Simulation summary

rev-vdW-DF2 gives HCl adsorbed on bare Re(0001) (coverage 0.95 per nm², intact) (remark: at best metastable, as a reacted form is lower in r2SCAN+rVV10) a shortest adsorbate–surface Cl–Re distance of 2.72 Å.